Relaxed structures from a DFT study of interstitial Zn near the interface of amorphous HfO2 on amorphous InGaZn4O7

They can include metastable forms and reference structures, such as a clean host or a free molecule. Learned potentials proposed many of the starting structures, and made any amorphous part.

A periodic cell (Ga11Hf40In11O157Zn45, charge +1, net moment 1 μB), relaxed in r2SCAN:
264
Lattice="11 0 0 0 11 0 0 0 26.5684" pbc="T T T"
O 4.31 8.585 0.206
O 10.944 7.047 0.565
O 2.908 6.455 0.684
In 1.426 2.448 0.849
O 9.701 9.414 0.882
O 6.698 8.864 0.988
Zn 0.121 10.746 0.987
Zn 7.338 7.046 1.155
O 6.138 5.531 1.331
Zn 5.864 1.716 1.506
O 1.292 4.418 1.488
Zn 2.802 8.331 1.546
O 1.811 9.931 1.468
O 5.126 10.938 1.52
In 7.971 10.375 1.659
O 10.808 1.515 1.978
Zn 4.397 5.975 2
Zn 3.278 0.009 2.156
Zn 10.184 7.874 2.208
O 7.774 1.374 2.254
O 5.275 3.253 2.421
O 2.585 1.804 2.479
O 8.845 4.069 2.635
Zn 5.489 9.075 2.584
Zn 6.863 4.3 2.685
Ga 9.258 2.308 2.757
O 8.43 7.219 2.782
O 4.18 7.744 2.907
Zn 1.445 5.129 3.239
O 3.427 5.361 3.62
O 0.102 6.48 3.637
O 7.021 9.908 3.609
Zn 0.946 1.802 3.701
In 3.702 3.174 3.728
O 10.241 9.139 3.909
O 3.986 10.527 3.993
In 9.019 5.661 4.099
Zn 5.773 0.217 4.38
O 1.684 3.478 4.441
O 9.94 1.844 4.485
Zn 8.219 8.682 4.51
O 7.053 4.856 4.575
Ga 3.568 6.98 4.649
O 2.165 8.329 4.555
Zn 10.155 10.908 4.711
Ga 0.388 7.923 4.768
O 5.047 2.05 4.973
O 1.256 0.268 5.077
Ga 2.723 9.999 5.156
Zn 6.381 3.345 5.485
O 8.267 7.154 5.663
O 5.038 7.359 5.697
O 10.05 4.936 5.836
Zn 1.049 4.664 5.911
Zn 9.571 3.044 6.089
Zn 6.518 6.127 6.066
O 8.888 10.347 6.078
O 2.392 6.085 6.226
O 6.002 10.841 6.373
Ga 1.187 1.342 6.619
O 0.098 7.916 6.579
Zn 4.682 1.32 6.736
O 7.777 2.401 6.702
Zn 5.365 8.972 6.698
Ga 7.697 0.488 6.896
O 0.454 2.981 6.929
O 5.362 4.495 6.858
O 3.284 9.46 6.87
In 9.478 6.546 7.305
O 2.864 1.118 7.358
Zn 10.208 9.559 7.351
Zn 3.721 5.293 7.454
Zn 2 7.669 7.536
O 0.103 0.296 7.697
O 7.661 5.499 7.949
O 6.369 8.338 8.298
In 6.61 3.646 8.394
Ga 2.682 10.46 8.44
O 5.239 2.024 8.481
O 7.736 0.278 8.716
Zn 0.657 3.885 8.707
O 10.712 5.575 8.728
O 9.41 8.387 8.739
O 3.494 6.903 8.817
O 2.618 4.157 8.854
O 1.482 9.089 8.852
Zn 3.334 2.372 9.17
Ga 0.267 0.938 9.427
Zn 4.651 8.365 9.369
Zn 5.805 0.531 9.546
In 6.752 6.461 9.55
O 4.238 10.265 9.548
O 2.076 0.793 9.8
In 7.72 9.35 9.755
O 10.729 2.609 9.854
O 5.357 4.913 10.005
In 10.928 8.938 10.27
Zn 8.313 1.398 10.373
O 7.391 3.144 10.405
In 3.308 5.505 10.412
O 10.14 10.897 10.386
Ga 10.286 5.915 10.453
O 6.086 8.023 10.801
O 8.434 6.141 10.868
O 4.053 2.166 11.03
O 6.954 0.026 11.07
O 0.533 7.12 11.098
Zn 5.589 3.382 11.327
In 3.403 0.049 11.462
O 8.939 8.894 11.486
Zn 8.42 4.293 11.631
Zn 10.823 2.659 11.806
O 10.421 4.579 11.751
O 1.664 9.848 11.897
O 2.288 4.637 12.088
O 3.743 6.909 12.09
Zn 2.116 7.993 12.066
Zn 9.351 10.67 12.193
O 9.115 1.666 12.271
Zn 2.78 2.715 12.44
Zn 8.268 7.405 12.49
Ga 5.198 8.006 12.463
O 4.728 9.783 12.546
Zn 6.375 10.85 12.895
Zn 0.628 5.57 12.993
O 1.026 1.852 13.123
O 5.168 4.069 13.128
O 3.791 1.026 13.433
O 6.508 7.103 13.427
Zn 1.069 10.871 13.508
O 8.198 4.192 13.597
Zn 3.54 5.229 13.553
O 1.406 7.292 13.736
O 6.578 1.672 13.759
Ga 8.293 2.346 13.813
O 9.549 6.778 13.841
O 10.222 10.102 13.841
Zn 6.453 5.138 14.038
Zn 10.743 8.244 14.239
O 7.155 9.694 14.28
O 3.011 3.286 14.432
O 0.004 4.41 14.628
Zn 4.102 10.408 14.6
Hf 4.869 2.327 14.663
O 4.511 8.423 14.782
Hf 1.168 2.852 15.023
O 2.137 10.088 14.979
O 9.31 1.617 15.156
Hf 9.296 5.353 15.248
Hf 8.744 10.482 15.315
O 3.17 5.959 15.357
Hf 2.596 7.895 15.352
Hf 6.526 7.961 15.482
O 7.314 6.013 15.618
O 5.263 3.909 15.94
O 4.804 0.8 16.042
O 0.672 8.166 16.085
O 8.483 8.501 16.069
O 0.803 1.368 16.257
O 8.316 3.874 16.317
O 7.542 0.583 16.558
O 10.253 10.204 16.594
O 1.92 3.626 16.802
Hf 1.351 10.419 16.935
Hf 3.543 4.847 17.035
O 9.938 6.203 16.997
O 5.356 6.564 17.013
O 5.913 9.13 17.029
Hf 8.785 2.119 17.23
O 2.913 8.84 17.182
Hf 10.104 8.256 17.334
Hf 6.689 4.789 17.386
Hf 5.858 0.086 17.665
O 2.216 0.685 18.216
Hf 4.474 7.958 18.191
Hf 1.093 2.288 18.289
O 10.22 3.636 18.331
O 3.037 6.288 18.349
O 10.152 1.134 18.387
O 4.953 4.247 18.436
O 7.403 2.939 18.469
O 0.337 9.508 18.641
O 7.79 5.905 18.667
O 8.811 8.669 18.902
O 7.514 0.261 19.01
Hf 9.779 5.546 18.977
O 4.748 9.89 18.986
O 5.163 1.488 19.218
O 2.332 3.8 19.232
O 0.352 6.954 19.245
Hf 9.377 10.603 19.585
O 5.654 7.439 19.837
Hf 4.165 3.225 20.023
Hf 1.914 5.657 20.114
Hf 7.108 1.939 20.292
Zn 10.102 2.965 20.277
Hf 7.679 7.734 20.313
O 0.747 1.969 20.357
Hf 1.052 8.758 20.388
O 10.965 4.791 20.57
O 2.754 7.596 20.634
O 2.408 10.275 20.596
Hf 4.371 10.943 20.592
O 9.014 6.39 20.823
O 8.994 1.204 20.86
O 5.866 3.421 21.051
O 3.629 5.02 21.126
O 10.857 10.341 21.065
O 3.372 1.656 21.152
O 8.41 3.508 21.344
O 8.366 9.503 21.266
O 6.201 0.43 21.422
Hf 1.552 0.749 21.696
Hf 4.698 7.436 21.678
O 10.888 7.882 22.039
O 4.728 9.449 21.966
O 6.728 7.942 22.183
Hf 10.226 5.675 22.349
O 1.419 5.862 22.279
O 5.626 5.841 22.688
Hf 9.182 2.026 22.763
Hf 6.74 4.161 22.768
Hf 6.687 10.02 22.806
Hf 9.977 9.757 22.927
O 1.482 9.624 22.978
O 10.976 1.013 23.077
O 7.211 2.219 23.117
O 2.006 3.352 23.104
O 10.353 3.743 23.202
Hf 3.273 4.817 23.163
O 8.299 5.575 23.272
O 3.512 7.162 23.326
O 8.427 0.038 23.393
Hf 1.462 7.592 23.457
O 2.451 0.941 23.679
O 4.764 3.478 23.667
O 8.712 8.399 23.895
Hf 7.079 7.038 24.16
O 5.744 0.422 24.297
Hf 0.781 2.516 24.416
O 10.9 6.642 24.479
O 5.983 8.794 24.526
Hf 4.058 1.827 24.731
O 10.783 9.603 24.825
O 9.297 2.077 24.881
O 2.462 5.63 24.891
Hf 1.823 10.402 24.934
Hf 7.301 1.676 25.095
O 7.369 3.885 25.056
Zn 9.268 4.138 25.087
O 2.153 8.395 25.223
O 5.529 6.126 25.275
Hf 3.854 7.168 25.506
O 2.582 2.805 25.693
Hf 9.816 8.04 25.697
O 3.635 10.993 25.729
O 0.09 3.956 25.769
O 8.173 6.897 25.926
O 0.804 0.888 25.965
Hf 5.504 10.083 26.124
O 5.56 2.39 26.157
O 7.329 0.122 26.346
Zn 5.98 4.455 26.271
Hf 1.124 5.605 26.454

A periodic cell (Ga11Hf40In11O157Zn45, charge +2), relaxed in r2SCAN:
264
Lattice="11 0 0 0 11 0 0 0 26.5684" pbc="T T T"
O 4.38 8.544 0.06
O 2.922 6.359 0.632
O 10.906 7.087 0.594
In 1.469 2.53 0.868
O 9.681 9.485 0.925
O 6.711 8.958 0.973
Zn 0.077 10.798 1.144
Zn 7.311 7.116 1.174
O 1.875 9.959 1.158
O 6.155 5.553 1.345
Zn 2.86 8.324 1.401
Zn 5.868 1.781 1.498
O 1.144 4.467 1.452
O 5.16 10.961 1.545
In 7.939 10.493 1.642
Zn 4.396 5.979 1.995
Zn 3.294 0.037 2.092
O 10.829 1.568 2.054
Zn 10.132 7.895 2.227
O 7.766 1.435 2.344
O 2.605 1.831 2.468
O 5.369 3.26 2.606
Zn 5.487 9.13 2.591
O 8.877 4.123 2.695
Zn 6.908 4.367 2.731
Ga 9.264 2.36 2.812
O 8.387 7.258 2.823
O 4.159 7.787 2.838
Zn 1.421 5.172 3.19
O 3.399 5.409 3.604
O 7.007 9.949 3.617
Zn 0.953 1.842 3.734
O 0.087 6.516 3.66
In 3.703 3.208 3.758
O 10.252 9.19 3.913
O 3.954 10.561 3.958
In 9.019 5.711 4.148
Zn 5.745 0.255 4.381
O 1.685 3.529 4.419
O 9.937 1.879 4.541
Zn 8.192 8.721 4.523
O 7.072 4.881 4.644
Ga 3.558 7.026 4.624
O 2.162 8.368 4.553
Zn 10.132 10.946 4.744
Ga 0.383 7.964 4.779
O 4.998 2.062 5.038
O 1.263 0.305 5.088
Ga 2.728 10.035 5.163
Zn 6.345 3.361 5.49
O 8.258 7.202 5.695
O 5.038 7.399 5.658
Zn 1.039 4.703 5.904
O 10.043 4.969 5.873
Zn 9.553 3.079 6.128
Zn 6.502 6.156 6.095
O 8.871 10.37 6.103
O 2.386 6.112 6.235
O 5.993 10.85 6.374
Ga 1.176 1.363 6.639
O 0.087 7.945 6.584
O 7.756 2.422 6.731
Zn 5.359 8.983 6.721
Zn 4.671 1.303 6.78
Ga 7.676 0.504 6.928
O 0.468 3.014 6.918
O 5.344 4.525 6.882
O 3.293 9.502 6.872
In 9.461 6.582 7.334
O 2.846 1.141 7.393
Zn 10.196 9.577 7.377
Zn 3.698 5.309 7.474
Zn 1.982 7.683 7.549
O 0.082 0.32 7.698
O 7.639 5.522 7.98
O 6.349 8.346 8.323
In 6.589 3.665 8.416
O 5.235 2.036 8.498
Ga 2.669 10.481 8.459
O 7.702 0.279 8.742
Zn 0.643 3.904 8.709
O 10.714 5.605 8.724
O 3.487 6.922 8.828
O 9.402 8.403 8.76
O 1.458 9.118 8.83
O 2.607 4.17 8.877
Zn 3.325 2.384 9.195
Ga 0.243 0.948 9.434
Zn 4.64 8.38 9.416
Zn 5.768 0.567 9.615
In 6.742 6.476 9.593
O 4.209 10.276 9.578
O 2.049 0.811 9.825
O 10.644 2.617 9.778
In 7.709 9.358 9.793
O 5.352 4.917 10.038
In 10.948 8.97 10.305
Zn 8.295 1.38 10.41
O 7.379 3.139 10.41
In 3.302 5.539 10.432
Ga 10.286 5.949 10.45
O 10.11 10.91 10.394
O 6.06 8.023 10.833
O 8.436 6.147 10.875
O 4.102 2.125 11.025
O 6.927 0.011 11.094
O 0.535 7.142 11.085
Zn 5.593 3.387 11.368
In 3.359 0.016 11.503
O 8.944 8.888 11.506
Zn 8.423 4.294 11.63
Zn 10.757 2.658 11.73
O 10.422 4.581 11.701
O 1.607 9.816 11.884
O 2.307 4.63 12.065
O 3.727 6.912 12.1
Zn 2.077 7.972 12.154
Zn 9.385 10.65 12.243
O 9.089 1.626 12.307
Zn 2.764 2.706 12.347
Zn 8.327 7.389 12.537
Ga 5.192 7.969 12.539
O 4.731 9.759 12.577
O 1.043 1.876 12.89
Zn 6.394 10.815 12.932
Zn 0.587 5.457 13.029
O 5.177 4.036 13.193
O 3.751 0.972 13.442
O 6.569 7.067 13.413
O 8.198 4.143 13.567
Zn 3.507 5.148 13.6
Zn 1.05 10.891 13.552
O 6.557 1.632 13.806
O 1.392 7.119 13.76
Ga 8.278 2.312 13.867
O 9.53 6.677 13.923
O 10.208 9.997 13.88
Zn 6.513 5.135 13.982
Zn 10.747 8.136 14.259
O 7.167 9.646 14.312
O 2.97 3.239 14.37
O 10.925 4.283 14.586
Zn 4.115 10.284 14.554
Hf 4.816 2.264 14.664
O 4.55 8.221 14.719
O 2.223 9.722 14.767
Hf 1.146 2.724 14.908
O 9.291 1.553 15.21
O 0.996 0.847 15.405
Hf 9.29 5.247 15.354
O 3.131 5.769 15.448
Hf 2.623 7.715 15.362
Hf 8.752 10.41 15.366
Hf 6.53 7.892 15.508
O 7.298 5.953 15.627
O 4.751 0.699 16.019
O 5.106 3.762 16.098
O 0.651 8.09 16.099
O 8.491 8.437 16.137
O 8.116 3.766 16.223
O 7.529 0.474 16.616
Hf 1.317 10.267 16.619
O 1.777 3.411 16.743
O 10.254 10.134 16.684
O 5.393 6.575 17.02
O 5.898 9.118 17.026
Hf 3.447 4.635 17.132
O 9.845 6.111 17.129
O 2.947 8.785 17.102
Hf 8.693 2.103 17.271
Hf 6.618 4.758 17.406
Hf 10.081 8.127 17.407
Hf 5.804 0.093 17.657
O 10.19 3.591 17.822
O 1.82 0.858 17.851
Hf 4.487 7.949 18.162
O 7.292 2.949 18.443
O 2.987 6.245 18.355
O 10.112 1.136 18.464
Hf 0.845 2.626 18.465
O 4.959 4.341 18.562
O 0.541 9.308 18.599
O 7.733 5.879 18.808
O 2.534 3.748 19.047
O 8.827 8.649 18.988
O 4.688 9.89 18.963
O 7.444 0.386 19.103
O 5.004 1.474 19.175
Hf 9.644 5.145 19.17
Zn 1.164 0.062 19.401
O 0.284 6.769 19.47
Hf 9.194 10.648 19.669
O 5.624 7.437 19.842
Hf 1.936 5.554 20.05
Hf 4.259 3.164 20.077
O 0.302 4.212 20.127
Hf 7.673 7.58 20.28
O 0.857 1.733 20.45
O 8.853 3.633 20.406
Hf 0.996 8.51 20.415
Hf 7.312 2.091 20.488
O 2.411 10.228 20.643
Hf 4.417 10.957 20.598
O 2.721 7.479 20.749
O 9.069 1.164 21.006
O 9.077 6.351 20.983
O 10.876 10.22 20.989
O 5.92 3.49 21.119
O 3.429 1.601 21.335
O 3.428 4.79 21.283
O 8.329 9.53 21.324
O 6.205 0.509 21.432
Hf 10.329 2.752 21.489
Hf 4.697 7.383 21.704
O 4.745 9.434 21.917
Hf 1.716 0.637 22.101
O 6.748 7.934 22.161
O 10.983 7.998 22.166
O 1.231 5.812 22.307
O 5.687 5.877 22.62
O 7.593 2.474 22.724
Hf 6.641 9.993 22.685
O 1.434 2.972 22.793
Hf 9.982 6.108 22.79
Hf 9.935 9.876 22.873
O 10.843 0.998 22.961
O 10.159 4.071 22.998
Hf 6.379 4.054 23.093
Hf 2.656 4.444 23.138
O 1.697 9.702 23.163
O 3.614 7.387 23.427
Hf 1.595 7.636 23.502
O 4.453 3.449 23.646
O 8.134 5.431 23.588
O 8.285 10.788 23.63
O 8.947 8.032 23.706
O 2.322 0.953 24.01
Hf 7.05 7.088 24.157
O 5.682 0.613 24.28
O 6.144 8.925 24.502
Hf 7.662 1.449 24.647
Hf 0.454 2.304 24.584
O 10.969 6.705 24.597
O 2.378 5.667 24.749
Zn 9.077 4.044 24.844
O 10.728 9.681 24.798
Hf 4.051 1.857 24.944
O 9.491 2.054 25.054
O 7.103 3.49 25.054
O 5.592 6.026 25.244
Hf 1.85 10.322 25.259
O 2.055 8.276 25.377
O 2.318 2.986 25.528
Hf 3.889 7.039 25.487
O 10.93 4.089 25.621
Hf 9.837 8.109 25.725
O 3.682 0.009 25.866
O 8.124 7.108 25.952
O 0.771 0.886 26.133
Hf 5.566 10.143 26.105
O 7.272 0.359 26.344
Zn 5.904 4.359 26.37
Hf 1.03 5.628 26.364
O 5.003 2.613 26.482

A periodic cell (Ga11Hf40In11O157Zn45, charge +2), relaxed in HSE06:
264
Lattice="11 0 0 0 11 0 0 0 26.5684" pbc="T T T"
O 4.314 8.587 0.195
O 10.951 7.058 0.573
O 2.902 6.466 0.668
In 1.428 2.459 0.837
O 9.696 9.426 0.9
O 6.704 8.866 0.98
Zn 0.13 10.753 0.978
Zn 7.336 7.042 1.139
O 6.126 5.529 1.335
Zn 5.875 1.708 1.484
O 1.294 4.425 1.466
Zn 2.791 8.339 1.504
O 1.797 9.934 1.528
O 5.111 10.934 1.522
In 7.96 10.377 1.642
O 10.821 1.533 1.98
Zn 4.385 6.007 1.99
Zn 3.268 0.026 2.172
Zn 10.186 7.873 2.21
O 7.792 1.357 2.263
O 2.584 1.829 2.47
O 5.301 3.223 2.452
Zn 5.476 9.089 2.548
Ga 9.267 2.302 2.749
O 8.845 4.06 2.659
Zn 6.861 4.31 2.688
O 8.437 7.197 2.79
O 4.162 7.766 2.909
Zn 1.458 5.13 3.212
O 3.436 5.371 3.625
O 7.016 9.897 3.601
Zn 0.953 1.813 3.699
In 3.706 3.178 3.71
O 0.106 6.465 3.665
O 10.234 9.126 3.934
O 3.966 10.55 4.019
In 9.027 5.642 4.104
Zn 5.761 0.197 4.393
O 1.704 3.487 4.437
Zn 8.209 8.618 4.431
O 9.946 1.845 4.479
O 7.062 4.849 4.585
Ga 3.573 6.997 4.636
O 2.157 8.325 4.606
Zn 10.143 10.907 4.715
Ga 0.379 7.91 4.786
O 5.027 2.07 4.99
O 1.254 0.278 5.093
Ga 2.71 10.002 5.17
Zn 6.366 3.352 5.499
O 8.266 7.142 5.666
O 5.027 7.369 5.703
O 10.041 4.929 5.842
Zn 1.046 4.656 5.904
Zn 6.509 6.133 6.043
Zn 9.572 3.033 6.081
O 8.899 10.408 6.109
O 2.382 6.074 6.252
O 6.003 10.853 6.383
Ga 1.187 1.333 6.638
O 0.073 7.907 6.591
Zn 4.671 1.323 6.739
O 7.771 2.415 6.722
Zn 5.356 8.977 6.721
Ga 7.687 0.508 6.918
O 0.455 2.97 6.933
O 5.371 4.516 6.879
O 3.281 9.479 6.883
In 9.466 6.532 7.303
Zn 10.179 9.558 7.346
O 2.861 1.123 7.377
Zn 3.718 5.303 7.472
Zn 1.995 7.663 7.543
O 0.143 0.269 7.725
O 7.659 5.503 7.989
O 6.355 8.344 8.328
In 6.594 3.668 8.408
O 5.249 2.04 8.479
Ga 2.671 10.457 8.456
O 7.724 0.276 8.731
Zn 0.653 3.884 8.715
O 10.685 5.566 8.731
O 9.381 8.387 8.735
O 3.5 6.898 8.843
O 2.62 4.159 8.88
O 1.491 9.072 8.87
Zn 3.334 2.367 9.181
Ga 0.283 0.922 9.447
Zn 4.644 8.364 9.412
Zn 5.788 0.535 9.545
In 6.755 6.469 9.569
O 4.231 10.266 9.555
O 2.087 0.783 9.812
In 7.703 9.356 9.768
O 10.758 2.592 9.861
O 5.364 4.921 10.003
In 10.899 8.923 10.234
Zn 8.282 1.396 10.398
O 7.383 3.152 10.394
In 3.324 5.505 10.424
O 10.158 10.875 10.39
Ga 10.273 5.918 10.454
O 6.092 8.005 10.817
O 8.428 6.135 10.87
O 4.061 2.15 11.03
O 6.938 0.021 11.065
O 0.501 7.14 11.081
Zn 5.584 3.381 11.332
In 3.406 0.042 11.476
O 8.92 8.891 11.466
Zn 8.423 4.295 11.636
O 10.425 4.579 11.736
Zn 10.82 2.656 11.814
O 1.684 9.865 11.912
O 2.304 4.642 12.078
O 3.731 6.934 12.05
Zn 2.09 8 12.061
Zn 9.373 10.652 12.192
O 9.109 1.661 12.263
Zn 2.793 2.713 12.45
Zn 8.261 7.407 12.496
Ga 5.186 8.004 12.484
O 4.734 9.78 12.529
Zn 6.362 10.852 12.899
Zn 0.612 5.566 13.005
O 1.036 1.861 13.123
O 5.165 4.076 13.119
O 3.808 1.02 13.428
O 6.5 7.096 13.433
Zn 1.072 10.873 13.519
O 8.192 4.183 13.591
Zn 3.531 5.216 13.565
O 6.576 1.678 13.744
O 1.407 7.286 13.728
Ga 8.29 2.341 13.811
O 9.554 6.767 13.831
O 10.222 10.097 13.84
Zn 6.45 5.122 14.068
Zn 10.741 8.234 14.251
O 7.17 9.695 14.272
O 3.02 3.276 14.43
O 0 4.403 14.623
Zn 4.097 10.412 14.622
Hf 4.876 2.327 14.664
O 4.51 8.419 14.757
Hf 1.176 2.859 15.032
O 2.138 10.088 14.988
O 9.296 1.609 15.147
Hf 9.295 5.355 15.255
Hf 2.595 7.897 15.35
Hf 8.749 10.48 15.324
O 3.168 5.961 15.356
Hf 6.534 7.966 15.475
O 7.325 6.02 15.623
O 5.281 3.922 15.921
O 4.818 0.804 16.036
O 0.674 8.163 16.079
O 8.492 8.502 16.061
O 0.795 1.378 16.258
O 8.319 3.876 16.311
O 7.554 0.578 16.568
O 10.262 10.199 16.592
O 1.933 3.63 16.793
Hf 1.353 10.419 16.942
Hf 3.553 4.859 17.042
O 9.946 6.207 16.995
O 5.356 6.556 17.01
O 5.912 9.128 17.016
Hf 8.793 2.123 17.226
O 2.922 8.832 17.171
Hf 10.109 8.258 17.335
Hf 6.695 4.787 17.388
Hf 5.867 0.086 17.668
O 2.214 0.691 18.204
Hf 4.487 7.961 18.182
Hf 1.096 2.295 18.284
O 10.225 3.632 18.32
O 10.145 1.131 18.387
O 4.958 4.232 18.422
O 3.048 6.294 18.354
O 7.413 2.934 18.463
O 0.346 9.498 18.635
O 7.8 5.902 18.663
O 8.819 8.668 18.902
O 7.508 0.252 19.016
Hf 9.785 5.544 18.972
O 4.753 9.89 18.976
O 5.168 1.484 19.215
O 2.344 3.807 19.214
O 0.358 6.949 19.248
Hf 9.373 10.604 19.587
O 5.661 7.449 19.837
Hf 4.166 3.221 20.018
Hf 1.92 5.658 20.112
Hf 7.105 1.935 20.289
O 0.75 1.971 20.343
Zn 10.096 2.953 20.264
Hf 7.688 7.733 20.313
Hf 1.054 8.756 20.389
O 10.966 4.786 20.558
O 2.747 7.587 20.649
O 2.41 10.27 20.598
Hf 4.372 10.939 20.584
O 9.02 6.383 20.813
O 8.991 1.201 20.856
O 5.866 3.415 21.045
O 3.37 1.65 21.135
O 3.625 5.005 21.123
O 10.858 10.334 21.058
O 8.408 3.495 21.349
O 8.374 9.497 21.264
O 6.195 0.431 21.418
Hf 1.549 0.75 21.681
Hf 4.707 7.44 21.676
O 10.892 7.87 22.042
O 4.737 9.448 21.959
O 6.734 7.947 22.182
Hf 10.23 5.663 22.328
O 1.415 5.853 22.278
O 5.637 5.843 22.68
Hf 9.178 2.013 22.763
Hf 6.74 4.156 22.761
Hf 6.686 10.026 22.799
Hf 9.981 9.746 22.921
O 1.464 9.618 22.967
O 10.981 1.016 23.071
O 7.208 2.214 23.113
O 2.011 3.351 23.109
O 10.352 3.735 23.194
Hf 3.274 4.815 23.155
O 8.308 5.571 23.27
O 3.517 7.155 23.319
O 8.433 0.028 23.385
Hf 1.466 7.584 23.45
O 2.453 0.94 23.662
O 4.762 3.482 23.665
O 8.731 8.389 23.897
Hf 7.094 7.043 24.152
O 5.742 0.428 24.299
Hf 0.781 2.52 24.41
O 10.925 6.649 24.506
O 6 8.806 24.521
Hf 4.051 1.828 24.721
O 10.788 9.605 24.827
O 9.284 2.078 24.874
O 2.47 5.639 24.885
Hf 1.818 10.408 24.905
O 7.36 3.885 25.042
Hf 7.289 1.692 25.089
Zn 9.265 4.142 25.054
O 2.168 8.408 25.202
O 5.539 6.146 25.27
Hf 3.857 7.173 25.49
O 2.576 2.8 25.687
Hf 9.827 8.045 25.698
O 3.63 10.994 25.712
O 0.088 3.96 25.76
O 8.187 6.9 25.923
O 0.813 0.89 25.964
Hf 5.498 10.091 26.112
O 5.55 2.4 26.153
Zn 5.972 4.469 26.25
O 7.301 0.151 26.362
Hf 1.116 5.613 26.428
